Calculated properties

Formula  Symmetry  Case  Method  Average nearest-neighbor distance ⟨d$_{NN}$⟩ [angstrom]  Height difference between the highest and lowest nuclei in the film [angstrom]  Shortest interatomic contact [angstrom]
YNiZn3  P21/m  (010) surface, 6.0 Å film  PBEsol  2.461  3.996  2.386
Hf4NbC2N3  I4mm  (110) surface, 4.5 Å film  r2SCAN  2.179  2.451  2.122